| Formula | Symmetry | Theory | Remark | Mixing energy relative to Al₃BAs₄ and Al₃BP₄ in the Cm structure [meV/atom] |
|---|---|---|---|---|
| Al₃BAs₂P₂ | Cm | DFT-HSE06 | doubtful: it includes the strain energy of another functional's geometry | -6.980 |